Crystal, System, Functional, Remark, Shortest distance from the molecule's B to the surface's O [Å], Shortest distance from the molecule's O to the surface's H [Å], Elongation of the molecule's most stretched B-O bond on adsorption [%], Net Bader charge of the adsorbed molecule [e]
a-Al2O3 (7.2 OH/nm²), "pinacolborane adsorbed, 1.11 nm² cell", r2SCAN+rVV10, includes a surface proton's move; one patch of a glass that a learned potential made; the slab has a lower form, 1.52, 1.32, 10, 0.05